Compound, Symmetry, Case, Theory, Remark, Result
AlHCp adsorbed on Al/Cu-terminated η2-CuAl(001) (axes b < c < a), -, -, rev-vdW-DF2, this method missed its lab check, "formation energy (reference species: Al(s), CH₄(g), H₂(g)) 4.87 eV"
AlAs (F-43m) with Mg replacing 1.56% of the Al atoms (3.4×10²⁰ cm⁻³), -, "non-SOC calculation, ordered array of neutral impurities, host at its undoped r2SCAN lattice constants", r2SCAN, not checked against measurements, "energy of the VBM above the Fermi level for the undoped host at the same hole concentration, assuming rigid bands 0.090 eV; g(EF) of the undoped host in the rigid-band model at equal hole concentration 5.6e+21 per eV per cm³"
bare rutile SnO2(110), -, "etch step *SnF + HF(g) → *SnF-F + H (on 1 O) (HF splitting its H-F bond; once the site has reacted with 1 HF), 1.29 nm² cell", RPBE//r2SCAN+rVV10, not checked against measurements; sensitive to the slab's thickness, adsorption energy ΔE_ads of the unreacted species (more negative = more strongly bound) -0.55 eV; energy change on forming the product from the separated reactants -0.05 eV
Ge(110) surface with each topmost Ge atom bonded to one H atom, -, "etch step (*Ge)(*GeH)2GeI + HI(g) → (*GeH)2GeI2 + *GeH (HI breaking the Ge-Ge back bond), cell area 1.36 nm²", r2SCAN+rVV10, other bonds change too, equilibrium length of the product's new Ge-I bond 2.56 Å; equilibrium length of the product's new Ge-H bond 1.55 Å
m-ZrO₂, -, "Ga_Zr–v_O pair, charge +2, spin 1/2, on the O site with 3 Zr at a mean 2.09 Å, about C1 symmetry, nucleus: O with 3 Zr at 2.02 to 2.26 Å, 2.54 Å from the atom with the most spin", DD-PBE0 on HSE06 geometries, -, "isotropic ¹⁷O HFCC -17.8 MHz; axial component of the ¹⁷O hyperfine tensor, (A∥ − A_iso)/2 -14.2 MHz; ¹⁷O NQCC -1.47 MHz; spin density integrated over the atom's Voronoi cell 0.082 electrons"
amorphous In-Zn oxide (In:Zn = 2:1), -, "O atom (bonded to 4 In at 2.12 to 2.55 Å), defect-free, quenched sample 6", r2SCAN, such values missed their lab check; a learned potential made the glass, NQCC C_Q for ¹⁷O 2.02 MHz; quadrupolar asymmetry 0.57
Al₃Sc, No. 221, "Mg randomly substituted for Al, c = 2.9/100 per lattice site, or 4% relative to Al sites only", r2SCAN on PBEsol geometries, -, rough proportion of the projected density of states (PDOS) at the Fermi energy due to scandium 72 %; rough proportion of the projected density of states (PDOS) at the Fermi energy due to aluminum 27 %; rough proportion of the projected density of states (PDOS) at the Fermi energy due to magnesium 1 %
amorphous In-Ga-Zn oxide (In:Ga:Zn = 2:1:3), -, "In atom (bonded to 5 O; 3.78 Å from the defect) at interstitial H (charge -1; as H on metal; nearest metals Ga at 1.6 Å, In at 2.1 Å, In at 2.9 Å, Zn at 3.4 Å and Ga at 3.7 Å)", HSE06 on r2SCAN geometries, "such values missed their lab check, which had only other elements; a learned potential made the glass; usually not the lowest form at this charge; includes a lasting rearrangement of the glass", quadrupole coupling constant C_Q of ¹¹⁵In 87 MHz
"loss of one Cl atom from adsorbed Ti(CH₃)Cl₃ to the Si/Ti-terminated Ti₅Si₃(0001) surface, leaving Ti(CH₃)Cl₂* and Cl*", -, -, harmonic transition-state theory on RPBE//rev-vdW-DF2, the program warned about an electronic state; it probably has a faster way to split, "log₁₀ of the forward rate constant kf (s⁻¹) at 200 °C 11.1; log₁₀ of the forward rate constant kf (s⁻¹) at 300 °C 11.3; log₁₀ of the forward rate constant kf (s⁻¹) at 400 °C 11.6; log10 of the site-normalized backward rate constant in s⁻¹ at unit coverages, 300 °C -3.3; log10 of the reactive sticking probability at 300 °C 0.0"
a shorted capacitor of wurtzite GaN (0001) between LaO-ended LaNiO3(001) electrodes, -, "8 cation planes thick, cubic perovskite LaNiO3 strained to fit the film, single domain", RPBE on r2SCAN+rVV10 geometries, "the same calculation in HSE06 missed its lab check; an electrode reconstructed; an interface reacted; in GaN, electron barriers came out too high and hole barriers too low", electron barrier Φe at the interface with negative bound polarization charge 1.29 eV; Φn (P pointing toward the interface) 0.40 eV; hole SBH at the interface on the tail side of the polarization vector 0.74 eV; p-type SBH (polarization into the interface) 1.63 eV
amorphous oxide with a metal composition of In:Ga:Zn = 1:1:2, -, "Zn atom (bonded to 4 O; 3.87 Å from the defect) at an O vacancy holding one H (charge -1; as H on metal; the missing O was bonded to 2 In and 2 Zn; nearest metals Zn at 1.9 Å, In at 2.1 Å, Zn at 2.7 Å, In at 3.0 Å and Ga at 3.2 Å)", LAK on r2SCAN geometries, "such values missed their lab check; a learned potential made the glass; metals trap two of the electrons, and in HSE06 such forms are almost never as stable as charge +1; the sign means little, as η is near 1", nuclear quadrupole coupling constant C_Q of ⁶⁷Zn -11.0 MHz
Ag at an Zr site in a-Ru₅₀Zr₅₀, -, site-averaged, r2SCAN, not checked against measurements; a learned potential made the glass; only 1 site gave a value, "formation energy of the substitutional atom, bulk Ag and Zr references 1.87 eV"
bulk diffusion of Ta in Mo, -, -, PBEsol, the same calculation in r2SCAN missed its lab check, "diffusion activation energy Q, including any defect formation 4.30 eV"
a-InZnO (In:Zn = 1:2), -, "Zn atom (neighbours O at 1.97, 2.00, 2.16 and 2.17 Å; H at 1.76 Å; nearest metal Zn at 2.66 Å; 1.76 Å from the defect) at an O vacancy holding one H (charge -1; as H on metal; the missing O was bonded to 2 In and 2 Zn; nearest metals Zn at 1.9 Å, In at 1.9 Å, Zn at 2.4 Å, In at 2.6 Å and Zn at 3.0 Å)", r2SCAN, "not checked against measurements; a learned potential made the glass; it may ionize in a larger cell; metals trap two of the electrons, and in HSE06 such forms are almost never as stable as charge +1; without the cell's charged background, about 0.2 eV higher per unit of positive charge; with the core hole its sign may differ", "Zn 1s binding energy shift in the initial-state approximation, relative to the Zn mean in the pristine film 0.15 eV; defect-induced initial-state shift in the Zn 1s binding energy of the same atom 0.37 eV"
the reaction CH4* → CH3* + H* on Al/Co-terminated CoAl(110) precovered with 7.7 CH3 per nm², -, 0.91 nm² cell, r2SCAN+rVV10//rev-vdW-DF2, not checked against measurements; the energy of spin polarization is rev-vdW-DF2's; the program warned about an electronic state; the slab's lower magnetic state isn't used, "reaction energy relative to isolated adsorbed species, without coadsorbate interactions 0.70 eV"
amorphous oxide with a metal composition of In:Ga:Zn = 1:3:6, -, "Zn atom (with a share of the trapped electrons; neighbours O at 1.93, 2.06 and 2.09 Å; nearest metal Ga at 2.47 Å; 1.67 Å from the defect) at an O vacancy holding one H (charge -1; as H on metal; the missing O was bonded to 1 Ga and 3 Zn; nearest metals Zn at 1.7 Å, Ga at 1.8 Å, Zn at 2.1 Å, Zn at 2.1 Å and Ga at 3.4 Å)", LAK ΔSCF on r2SCAN geometries, "not checked against measurements; a learned potential made the glass; it may ionize in a larger cell; metals trap two of the electrons, and in HSE06 such forms are almost never as stable as charge +1; without the cell's charged background, about 0.2 eV higher per unit of positive charge", Zn 2p XPS binding energy shift vs. the mean over Zn atoms in the defect-free film -0.28 eV
(101)-oriented alpha-cristobalite SiO₂ with a silanol number of 4.9 OH/nm2 (all single silanols), -, "reaction O-Si(OEt)3* + H2O2 → O-Si(OEt)2(OOH)* + EtOH (co-reactant's ligand exchange; following O-H* + Si(OEt)4 → O-Si(OEt)3* + EtOH; the grafted Si is bonded to one O of the surface), cell area 1.63 nm²", transition-state theory on RPBE//r2SCAN+rVV10, r2SCAN+rVV10 missed its lab check on barriers; a lower path may exist; this method's largest rise lies between other states, log10 of the reaction rate per free site (s⁻¹) from the gas phase at 1 Torr and 100 °C -14.6; log10 of the reaction rate per free site (s⁻¹) from the gas phase at 1 Torr and 200 °C -11.3; log10 of the reaction rate per free site (s⁻¹) from the gas phase at 1 Torr and 300 °C -9.1; log10 of the reaction rate per free site (s⁻¹) from the gas phase at 1 Torr and 400 °C -7.6
FeAl, No. 221, "(111) face, 16.4 Å thick slab, stepped cut, 4.02 × 6.96 Å surface cell", r2SCAN, "a lower, probably false magnetic state was set aside", WF 4.75 eV
the aqueous cleavage of the Si-N bond of Si(SiH3)3-NHSiH3 (a cluster model of silicon-rich nitride) by F⁻, -, "3 further explicit waters, etchant at 1 mol/L, associative path", PBE0-D3(BJ)/SMD//B3LYP-D4, this method missed its lab check, "G_rel of the reactant complex (RC) at 25 °C, with the infinitely separated reactants set to zero 31.0 kJ mol⁻¹; Gibbs free energy change at 25 °C from the separated reactants to transition state 1 (Si-F bond-forming step) 61.1 kJ mol⁻¹; Gibbs free energy of the first intermediate (adduct) relative to the separated reactants at 25 °C 46.5 kJ mol⁻¹; G(TS2) − G(separated reactants) for H transfer at 25 °C 74.2 kJ mol⁻¹; Gibbs free energy of the second intermediate (adduct) relative to the separated reactants at 25 °C 74.3 kJ mol⁻¹"
TiSi₂, No. 63, "Ca diffusion by exchange with a vacancy, on the Si site, paired with a V_Si, axes a < c < b", r2SCAN, this method missed its lab check, activation energy of diffusion at a fixed vacancy concentration 0.49 eV
the reaction Ru(tmm)(CO)3* → Ru(CO)3* + tmm* on Ru(10-15) precovered with 8.9 CO per nm², -, "1.69 nm² cell, tmm: trimethylenemethane", harmonic transition-state theory on optB88-vdW//rev-vdW-DF2, "the same calculation in rev-vdW-DF2 missed its lab check on clean surfaces' barriers; the saddle has no imaginary mode on a rigid slab; may be too fast, as any rise to the separated fragments isn't counted", "log10 of the reactive sticking coefficient at 300 °C, neglecting site blocking by the layer 0.0"
pristine InP(110), -, "reaction In(CH3)3(g) → In(CH3)2* + CH3* (dissociative adsorption; In(CH3)2 goes to the P atom and CH3 to the In atom) at two bonded surface atoms (bare In and bare P), cell area 1.47 nm²", r2SCAN+rVV10, other bonds change too; charges from the smooth valence density, net Bader charge of the reacting P at the TS -0.97 e; net Bader charge of the reacting C at the TS -0.35 e
gaseous Ru(OH)(SH)F4, -, -, ωB97X-D3(BJ), spin-contaminated, electric dipole magnitude 3.74 D
wurtzite GaN, No. 186, "K_Ga defect, charge 0, spin 1, about Cs symmetry, nucleus: Ga with 4 N at 1.94 to 2.00 Å, 4.95 Å from the atom with the most spin", PBEsol on HSE06 geometries, the isotropic part lacks core polarization, Fermi contact term for ⁶⁹Ga -4.65 MHz; axial hyperfine coupling constant b of ⁶⁹Ga (with A∥ = a + 2b) -0.09 MHz